First-principles data

ordered Sn0.5Si0.5HfO4 (space group P-1) by DFT (PBEsol) → V/N 11.2 Å^3/atom